Simulation summary

HSE06 on r²SCAN geometries predicts that an O atom (bonded to 2 In and 1 Ga; to 3 In and 1 Ga without the defect; 2.78 Å from the defect) at interstitial H (charge +1; as a hydroxyl; nearest metals Ga at 2.4 Å, Ga at 2.6 Å, In at 2.7 Å, In at 2.8 Å and Ga at 2.9 Å) in InGaZnO₄ (amorphous, quench rate = 270 K/ps) (remark: such values missed their lab check; a learned potential made the glass) has a ¹⁷O quadrupole coupling C_Q (eQV_zz/h) of 3.36 MHz. LAK on r²SCAN geometries predicts that an O atom (bonded to 2 In and 1 Ga at 1.84 to 2.10 Å) in amorphous In-Ga-Zn oxide (In:Ga:Zn = 3:1:2) (defect-free, quenched sample 4) (remark: such values missed their lab check; a learned potential made the glass) has a ¹⁷O quadrupole coupling C_Q (eQV_zz/h) of 4.55 MHz.